* thermal ALD of W on W(110) using WCl5 and SiH4, doses: 10 Pa for 2 s then 100 Pa for 10 s, with 5 s purges: a mean-field microkinetic model on RPBE//rev-vdW-DF2 (worse than guessing on published processes) (remark: this model missed its lab check; some by-products' volatility is assumed; etching; that may be false, as this functional puts deposition too far uphill; etching may be this functional's error) net growth per cycle of tungsten at a deposition temperature of 400 °C -0.47 atoms/nm²